Computed values

A15 V$_3$Ge, +1.5% strain applied along the [001] axis / PBE / density of states within about 0.2 eV of the Fermi energy: 1.418 states/eV per atom / E$_{strained}$ − E$_{unstrained}$: 0.779 meV per atom / uniaxial normal stress (compression negative): 2.220 GPa